Relaxed structures from a DFT study of AlH3(N(CH3)3) adsorbed on Al-terminated Al3Ti(110) precovered with 17.9 Ti per nm²

They can include metastable forms and reference structures, such as a clean host or a free molecule. Learned potentials proposed many of the starting structures, and made any amorphous part.

A slab (Al67C3H12NTi43), relaxed in rev-vdW-DF2 with the first 48 atoms held:
126
Lattice="10.842 0 0 -2.7105 12.9145 0 0 0 30" pbc="T T F"
Al 1.355 2.152 6
Al 4.066 2.152 6
Al 6.776 2.152 6
Al 9.487 2.152 6
Al -1.355 6.457 6
Al 1.355 6.457 6
Al 4.066 6.457 6
Al 6.776 6.457 6
Al -1.355 10.762 6
Al 1.355 10.762 6
Al 4.066 10.762 6
Al 6.776 10.762 6
Al 0 0 7.355
Ti 2.711 0 7.355
Al 5.421 0 7.355
Ti 8.132 0 7.355
Ti 0 4.305 7.355
Al 2.71 4.305 7.355
Ti 5.421 4.305 7.355
Al 8.132 4.305 7.355
Al 0 8.61 7.355
Ti 2.711 8.61 7.355
Al 5.421 8.61 7.355
Ti 8.131 8.61 7.355
Al 1.355 2.152 8.71
Al 4.066 2.152 8.71
Al 6.776 2.152 8.71
Al 9.487 2.152 8.71
Al -1.355 6.457 8.71
Al 1.355 6.457 8.71
Al 4.066 6.457 8.71
Al 6.776 6.457 8.71
Al -1.355 10.762 8.71
Al 1.355 10.762 8.71
Al 4.066 10.762 8.71
Al 6.776 10.762 8.71
Ti 0 0 10.066
Al 2.711 0 10.066
Ti 5.421 0 10.066
Al 8.132 0 10.066
Al 0 4.305 10.066
Ti 2.71 4.305 10.066
Al 5.421 4.305 10.066
Ti 8.132 4.305 10.066
Ti 0 8.61 10.066
Al 2.711 8.61 10.066
Ti 5.421 8.61 10.066
Al 8.131 8.61 10.066
Al 1.356 2.143 11.408
Al 4.068 2.145 11.422
Al 9.493 2.147 11.358
Al 6.781 2.158 11.377
Al 1.335 6.465 11.437
Al 4.057 6.464 11.415
Al 6.785 6.478 11.444
Al -1.359 10.754 11.423
Al 1.361 10.751 11.445
Al 6.763 10.753 11.435
Al -1.356 6.485 11.497
Al 4.061 10.751 11.497
Ti 8.131 0.015 12.72
Ti -0.014 4.284 12.71
Al 2.691 4.288 12.741
Ti 5.419 4.301 12.698
Al 8.142 4.331 12.727
Al 8.132 12.889 12.717
Ti 2.717 0.011 12.759
Al -0.019 8.633 12.836
Ti 2.693 8.594 12.797
Al 5.403 8.607 12.823
Ti 8.122 8.628 12.83
Al 2.724 12.906 12.787
Al 9.508 2.099 14.011
Al 6.69 2.201 14.055
Al 4.066 6.394 14.141
Al 1.394 2.094 14.162
Al 4.011 2.204 14.18
Al 1.216 6.442 14.163
Al 6.869 6.397 14.181
Al -1.36 10.844 14.168
Al 1.435 10.81 14.162
Al 6.681 10.796 14.15
Al 9.45 6.466 15.117
Al 4.044 10.734 15.077
Ti -0.008 0.045 15.425
Ti 8.146 4.047 15.407
Ti -0.021 4.056 15.417
Ti 5.342 0.233 15.531
Ti 8.058 0.335 15.467
Ti 5.424 4.303 15.472
Ti 2.649 4.351 15.475
Ti 2.689 8.259 15.644
Ti 5.491 8.345 15.589
Ti -0.013 8.889 15.643
Ti 0.042 12.839 15.611
Ti 8.085 9.016 15.751
Ti 7.095 6.131 16.916
Ti 1.021 6.23 16.898
Ti 4.095 6.213 16.95
Ti 1.728 10.744 16.892
Ti 6.432 11.008 16.881
Ti 9.517 1.812 17.005
Ti 4.008 2.443 16.965
Ti 1.293 2.468 16.996
Ti 6.814 2.475 16.98
H -1.302 9.205 17.006
Ti -1.461 11.115 16.981
Ti 4.129 9.476 17.518
Ti 4.036 12.143 17.487
Ti 9.483 4.701 17.569
Al -1.394 7.464 17.716
H 8.262 5.92 18.435
H -0.208 6.035 18.377
H -0.396 10.088 19.215
H 8.625 10.165 19.208
N -1.393 8.288 19.726
C -1.322 9.766 19.727
H 7.336 8.259 19.841
H 0.7 8.053 19.942
C 8.197 7.891 20.42
H -0.273 6.678 20.534
H 8.142 6.797 20.479
C -0.219 7.771 20.476
H -1.313 10.152 20.761
H 8.178 8.322 21.436
H -0.206 8.199 21.494

A slab (Al67C3H12NTi43), relaxed in rev-vdW-DF2 with the first 48 atoms held:
126
Lattice="10.842 0 0 -2.7105 12.9145 0 0 0 30" pbc="T T F"
Al 1.355 2.152 6
Al 4.066 2.152 6
Al 6.776 2.152 6
Al 9.487 2.152 6
Al -1.355 6.457 6
Al 1.355 6.457 6
Al 4.066 6.457 6
Al 6.776 6.457 6
Al -1.355 10.762 6
Al 1.355 10.762 6
Al 4.066 10.762 6
Al 6.776 10.762 6
Al 0 0 7.355
Ti 2.711 0 7.355
Al 5.421 0 7.355
Ti 8.132 0 7.355
Ti 0 4.305 7.355
Al 2.71 4.305 7.355
Ti 5.421 4.305 7.355
Al 8.132 4.305 7.355
Al 0 8.61 7.355
Ti 2.711 8.61 7.355
Al 5.421 8.61 7.355
Ti 8.131 8.61 7.355
Al 1.355 2.152 8.71
Al 4.066 2.152 8.71
Al 6.776 2.152 8.71
Al 9.487 2.152 8.71
Al -1.355 6.457 8.71
Al 1.355 6.457 8.71
Al 4.066 6.457 8.71
Al 6.776 6.457 8.71
Al -1.355 10.762 8.71
Al 1.355 10.762 8.71
Al 4.066 10.762 8.71
Al 6.776 10.762 8.71
Ti 0 0 10.066
Al 2.711 0 10.066
Ti 5.421 0 10.066
Al 8.132 0 10.066
Al 0 4.305 10.066
Ti 2.71 4.305 10.066
Al 5.421 4.305 10.066
Ti 8.132 4.305 10.066
Ti 0 8.61 10.066
Al 2.711 8.61 10.066
Ti 5.421 8.61 10.066
Al 8.131 8.61 10.066
Al 1.354 2.146 11.418
Al 4.063 2.14 11.447
Al 6.785 2.156 11.409
Al 9.496 2.156 11.417
Al 1.346 6.449 11.414
Al 4.059 6.452 11.384
Al 6.777 6.463 11.413
Al -1.355 10.764 11.408
Al 1.367 10.768 11.425
Al 6.765 10.764 11.445
Al 9.484 6.456 11.451
Al 4.063 10.775 11.505
Al 2.701 4.28 12.713
Ti 5.405 4.303 12.697
Al 0 8.597 12.737
Ti 2.706 8.583 12.705
Al 5.446 0.031 12.842
Ti 8.143 0.016 12.761
Ti -0.008 4.326 12.796
Al 8.136 4.315 12.765
Al 5.4 8.632 12.817
Ti 8.123 8.606 12.755
Al -2.703 12.91 12.752
Ti 0.017 12.907 12.785
Al 1.35 2.172 14.146
Al 6.773 2.237 14.129
Al 4.112 6.373 14.086
Al 6.868 6.427 14.126
Al -1.351 10.744 14.13
Al 1.525 10.748 14.124
Al 9.564 2.182 14.15
Al 1.305 6.449 14.169
Al 6.737 10.751 14.187
Al 4.008 2.209 14.296
Al -1.336 6.476 14.319
Al 4.142 10.803 15.103
Ti 2.657 4.369 15.405
Ti 5.539 4.394 15.449
Ti 2.828 8.371 15.407
Ti 0.046 8.758 15.449
Ti 8.143 0.335 15.543
Ti 8.332 4.183 15.509
Ti -2.631 12.848 15.477
Ti 5.384 0.281 15.644
Ti 5.522 8.301 15.564
Ti 8.13 8.677 15.605
Ti 0.1 12.542 15.631
Ti 0.108 4.266 15.845
Ti 1.666 1.91 16.834
Ti 6.817 2.415 16.933
Ti 7.043 6.297 16.886
Ti 1.745 10.515 16.893
Ti -1.363 10.714 16.932
Ti 6.458 10.897 16.923
Ti 9.706 1.967 16.959
Ti 1.429 6.953 16.986
Ti 4.072 2.828 17.117
Ti 3.989 6.078 17.07
Ti -1.167 6.933 17.064
Ti 4.145 9.375 17.477
Ti 4.068 12.074 17.533
Al 1.906 4.401 18.058
H 3.858 4.455 18.224
H 2.6 2.533 18.393
H 2.57 6.269 18.403
H -0.281 3.257 19.916
H -0.147 5.661 19.989
N 1.51 4.358 20.147
H 1.185 2.262 20.178
H 1.407 6.464 20.361
C 0.665 3.182 20.473
H 3.318 3.352 20.595
C 0.786 5.583 20.566
H 3.412 5.135 20.66
C 2.787 4.264 20.897
H 0.455 3.161 21.557
H 0.554 5.532 21.644
H 2.584 4.236 21.982

A slab (Al67C3H12NTi43), relaxed in rev-vdW-DF2 with the first 48 atoms held:
126
Lattice="10.842 0 0 -2.7105 12.9145 0 0 0 30" pbc="T T F"
Al 1.355 2.152 6
Al 4.066 2.152 6
Al 6.776 2.152 6
Al 9.487 2.152 6
Al -1.355 6.457 6
Al 1.355 6.457 6
Al 4.066 6.457 6
Al 6.776 6.457 6
Al -1.355 10.762 6
Al 1.355 10.762 6
Al 4.066 10.762 6
Al 6.776 10.762 6
Al 0 0 7.355
Ti 2.711 0 7.355
Al 5.421 0 7.355
Ti 8.132 0 7.355
Ti 0 4.305 7.355
Al 2.71 4.305 7.355
Ti 5.421 4.305 7.355
Al 8.132 4.305 7.355
Al 0 8.61 7.355
Ti 2.711 8.61 7.355
Al 5.421 8.61 7.355
Ti 8.131 8.61 7.355
Al 1.355 2.152 8.71
Al 4.066 2.152 8.71
Al 6.776 2.152 8.71
Al 9.487 2.152 8.71
Al -1.355 6.457 8.71
Al 1.355 6.457 8.71
Al 4.066 6.457 8.71
Al 6.776 6.457 8.71
Al -1.355 10.762 8.71
Al 1.355 10.762 8.71
Al 4.066 10.762 8.71
Al 6.776 10.762 8.71
Ti 0 0 10.066
Al 2.711 0 10.066
Ti 5.421 0 10.066
Al 8.132 0 10.066
Al 0 4.305 10.066
Ti 2.71 4.305 10.066
Al 5.421 4.305 10.066
Ti 8.132 4.305 10.066
Ti 0 8.61 10.066
Al 2.711 8.61 10.066
Ti 5.421 8.61 10.066
Al 8.131 8.61 10.066
Al 4.062 2.143 11.418
Al 6.783 2.153 11.388
Al 9.498 2.153 11.409
Al -1.351 6.465 11.422
Al 1.35 6.452 11.413
Al 4.056 6.454 11.408
Al 6.775 6.47 11.432
Al -1.353 10.764 11.407
Al 1.365 10.763 11.448
Al 6.762 10.758 11.422
Al 1.355 2.15 11.464
Al 4.062 10.749 11.505
Ti 8.131 0.019 12.725
Ti 5.437 4.304 12.694
Al 8.141 4.33 12.708
Al -0.005 8.618 12.745
Ti 8.114 8.613 12.742
Ti 2.711 0.01 12.796
Ti 0.002 4.3 12.775
Al 2.705 4.283 12.752
Ti 2.698 8.589 12.772
Al 5.397 8.593 12.847
Al 2.725 12.903 12.798
Al 8.13 12.909 12.762
Al 3.988 2.192 14.14
Al 6.749 2.212 14.097
Al 9.54 2.171 14.137
Al 1.296 6.426 14.145
Al 4.095 6.37 14.123
Al -1.321 10.774 14.126
Al 6.655 10.773 14.124
Al 6.839 6.406 14.247
Al -1.355 6.481 14.178
Al 1.421 10.795 14.191
Al 1.336 2.139 14.361
Al 4.038 10.733 15.081
Ti 8.127 0.241 15.45
Ti 5.4 4.234 15.448
Ti 8.195 4.235 15.381
Ti 5.328 0.266 15.536
Ti 2.585 4.412 15.498
Ti 0.013 8.659 15.466
Ti 8.087 8.886 15.514
Ti 8.153 12.705 15.481
Ti 2.743 8.243 15.578
Ti 5.486 8.317 15.656
Ti 0.015 12.795 15.722
Ti -0.118 4.356 15.785
Ti 3.902 2.36 16.893
Ti 4.097 6.187 16.944
Ti 9.279 6.844 16.91
Ti -1.315 10.626 16.914
Ti 1.718 10.654 16.917
Ti 6.453 10.934 16.88
Ti 9.623 1.792 16.952
Ti 1.154 6.529 16.973
Ti 1.353 2.603 17.116
Ti 6.978 2.551 17.06
Ti 6.875 5.819 17.1
Ti 4.106 9.475 17.526
Ti 4.038 12.146 17.465
Al 9.073 4.282 18.04
H 7.117 4.182 18.197
H 8.441 2.389 18.352
H 8.334 6.093 18.41
H 0.172 2.907 20.045
H 0.417 5.311 19.965
N 9.415 4.292 20.151
H -1.009 6.37 20.192
H 9.414 2.182 20.366
C -0.538 5.427 20.499
C 10.067 3.034 20.59
H 7.469 3.602 20.619
H 7.645 5.378 20.562
C 8.127 4.443 20.873
H -0.353 5.441 21.587
H -0.57 3.075 21.674
H 8.307 4.46 21.962

A slab (Al67C3H12NTi43), relaxed in rev-vdW-DF2 with the first 48 atoms held:
126
Lattice="10.842 0 0 -2.7105 12.9145 0 0 0 30" pbc="T T F"
Al 1.355 2.152 6
Al 4.066 2.152 6
Al 6.776 2.152 6
Al 9.487 2.152 6
Al -1.355 6.457 6
Al 1.355 6.457 6
Al 4.066 6.457 6
Al 6.776 6.457 6
Al -1.355 10.762 6
Al 1.355 10.762 6
Al 4.066 10.762 6
Al 6.776 10.762 6
Al 0 0 7.355
Ti 2.711 0 7.355
Al 5.421 0 7.355
Ti 8.132 0 7.355
Ti 0 4.305 7.355
Al 2.71 4.305 7.355
Ti 5.421 4.305 7.355
Al 8.132 4.305 7.355
Al 0 8.61 7.355
Ti 2.711 8.61 7.355
Al 5.421 8.61 7.355
Ti 8.131 8.61 7.355
Al 1.355 2.152 8.71
Al 4.066 2.152 8.71
Al 6.776 2.152 8.71
Al 9.487 2.152 8.71
Al -1.355 6.457 8.71
Al 1.355 6.457 8.71
Al 4.066 6.457 8.71
Al 6.776 6.457 8.71
Al -1.355 10.762 8.71
Al 1.355 10.762 8.71
Al 4.066 10.762 8.71
Al 6.776 10.762 8.71
Ti 0 0 10.066
Al 2.711 0 10.066
Ti 5.421 0 10.066
Al 8.132 0 10.066
Al 0 4.305 10.066
Ti 2.71 4.305 10.066
Al 5.421 4.305 10.066
Ti 8.132 4.305 10.066
Ti 0 8.61 10.066
Al 2.711 8.61 10.066
Ti 5.421 8.61 10.066
Al 8.131 8.61 10.066
Al 4.069 2.148 11.421
Al 1.356 2.153 11.436
Al 6.79 2.155 11.401
Al 9.498 2.161 11.42
Al 1.341 6.451 11.412
Al 4.055 6.459 11.374
Al 6.781 6.465 11.417
Al -1.357 10.754 11.42
Al 1.366 10.759 11.425
Al 6.767 10.762 11.443
Al 9.484 6.455 11.464
Al 4.067 10.772 11.502
Al 0.015 -0.001 12.74
Ti 2.733 0.007 12.707
Ti 8.149 0.024 12.746
Al 2.701 4.301 12.727
Ti 5.419 4.308 12.682
Ti 2.695 8.595 12.725
Al 5.447 0.006 12.848
Ti 0.005 4.285 12.832
Al 8.145 4.326 12.77
Al -0.012 8.584 12.761
Al 5.397 8.616 12.79
Ti 8.119 8.617 12.8
Al 4.092 6.389 14.046
Al 6.746 2.256 14.115
Al 1.267 6.434 14.148
Al 6.858 6.433 14.146
Al 1.429 10.744 14.125
Al 9.534 2.158 14.16
Al 4.031 2.26 14.182
Al -1.394 10.739 14.186
Al 6.68 10.738 14.174
Al 1.368 2.14 14.276
Al 9.48 6.458 14.337
Al 4.05 10.756 15.107
Ti 5.47 4.413 15.443
Ti 2.594 4.454 15.416
Ti 0.013 12.805 15.391
Ti 8.066 12.852 15.445
Ti 8.003 0.337 15.53
Ti 8.269 4.167 15.523
Ti 2.781 8.274 15.455
Ti 5.515 8.333 15.516
Ti 0.001 8.655 15.494
Ti 5.288 0.25 15.698
Ti 8.107 8.745 15.758
Ti 0.058 4.098 15.874
Ti 6.619 2.396 16.929
Ti 3.879 2.69 16.936
Ti 4.067 6.243 16.872
Ti 6.992 6.251 16.903
Ti 1.669 10.548 16.867
Ti 6.415 11.025 16.913
Ti 9.513 1.846 17.006
Ti 1.302 6.786 16.969
Ti 1.457 1.484 17.083
Ti -1.253 6.809 17.064
Ti -1.168 11.27 17.114
Ti 4.162 9.354 17.496
Ti 3.981 12.024 17.554
Al 3.686 0.047 18.001
H 0.43 11.062 18.22
H 2.936 1.797 18.332
H -1.005 12.832 18.317
H 6.102 0.588 19.86
H 3.068 11.716 19.925
N 4.073 0.041 20.145
H 4.295 2.146 20.285
H 0.878 10.908 20.396
C 2.808 12.705 20.353
H 2.655 1.539 20.631
H -0.48 12.04 20.639
C 3.725 1.341 20.77
C 0.591 11.88 20.817
H 3.053 12.699 21.43
H 3.964 1.313 21.847
H 0.795 11.895 21.902

A slab (Al66Ti43), relaxed in rev-vdW-DF2 with the first 48 atoms held:
109
Lattice="10.842 0 0 -2.7105 12.9145 0 0 0 30" pbc="T T F"
Al 1.355 2.152 6
Al 4.066 2.152 6
Al 6.776 2.152 6
Al 9.487 2.152 6
Al -1.355 6.457 6
Al 1.355 6.457 6
Al 4.066 6.457 6
Al 6.776 6.457 6
Al -1.355 10.762 6
Al 1.355 10.762 6
Al 4.066 10.762 6
Al 6.776 10.762 6
Al 0 0 7.355
Ti 2.711 0 7.355
Al 5.421 0 7.355
Ti 8.132 0 7.355
Ti 0 4.305 7.355
Al 2.71 4.305 7.355
Ti 5.421 4.305 7.355
Al 8.132 4.305 7.355
Al 0 8.61 7.355
Ti 2.711 8.61 7.355
Al 5.421 8.61 7.355
Ti 8.131 8.61 7.355
Al 1.355 2.152 8.71
Al 4.066 2.152 8.71
Al 6.776 2.152 8.71
Al 9.487 2.152 8.71
Al -1.355 6.457 8.71
Al 1.355 6.457 8.71
Al 4.066 6.457 8.71
Al 6.776 6.457 8.71
Al -1.355 10.762 8.71
Al 1.355 10.762 8.71
Al 4.066 10.762 8.71
Al 6.776 10.762 8.71
Ti 0 0 10.066
Al 2.711 0 10.066
Ti 5.421 0 10.066
Al 8.132 0 10.066
Al 0 4.305 10.066
Ti 2.71 4.305 10.066
Al 5.421 4.305 10.066
Ti 8.132 4.305 10.066
Ti 0 8.61 10.066
Al 2.711 8.61 10.066
Ti 5.421 8.61 10.066
Al 8.131 8.61 10.066
Al 1.355 2.147 11.446
Al 4.066 2.147 11.419
Al 6.788 2.157 11.392
Al 9.497 2.158 11.42
Al -1.355 6.463 11.445
Al 1.345 6.452 11.419
Al 4.054 6.453 11.392
Al 6.777 6.463 11.419
Al -1.355 10.762 11.42
Al 1.365 10.763 11.439
Al 6.766 10.761 11.439
Al 4.066 10.762 11.498
Ti 8.147 0.018 12.739
Ti 5.421 4.305 12.689
Ti 2.695 8.592 12.738
Al 0.008 0.006 12.751
Ti 2.727 0.002 12.764
Al 5.449 0.008 12.798
Ti 0 4.305 12.816
Al 2.699 4.28 12.751
Al 8.144 4.33 12.751
Al -0.008 8.606 12.75
Al 5.393 8.601 12.797
Ti 8.115 8.607 12.764
Al 6.768 2.249 14.09
Al 4.073 6.361 14.09
Al 4.016 2.207 14.162
Al 9.555 2.181 14.173
Al 1.287 6.429 14.172
Al 6.826 6.402 14.162
Al 6.69 10.737 14.165
Al -1.356 10.762 14.156
Al 1.441 10.787 14.165
Al 1.368 2.124 14.277
Al 9.475 6.483 14.275
Al 4.065 10.763 15.099
Ti 5.371 0.281 15.542
Ti 8.076 0.308 15.492
Ti 8.257 4.23 15.482
Ti 5.42 4.305 15.477
Ti 2.582 4.381 15.481
Ti 2.765 8.303 15.491
Ti 5.469 8.329 15.542
Ti 0.01 8.7 15.482
Ti 8.12 12.824 15.482
Ti 8.088 8.717 15.634
Ti 0.041 12.8 15.638
Ti -0.002 4.307 15.807
Ti 3.925 2.378 16.913
Ti 6.78 2.37 16.895
Ti 4.06 6.239 16.895
Ti 6.912 6.235 16.914
Ti 1.717 10.592 16.908
Ti -1.358 10.76 16.922
Ti 6.413 10.927 16.906
Ti 1.286 1.75 17.02
Ti 9.574 1.783 17.003
Ti 1.269 6.828 17.003
Ti -1.286 6.859 17.019
Ti 4.116 9.42 17.506
Ti 4.014 12.101 17.507
